Calculated properties

BiSbSe3 [#62] by r²SCAN+D3 → Fröhlich phonon emission time of a hot electron 17.0 fs, hot-electron cooling rate −dE/dt from polar LO-phonon emission 0.577 eV/ps, me* (hot electrons) 0.453 mₑ, dielectric factor 1/ε∞ − 1/ε_0 in the Fröhlich cooling rate 0.0504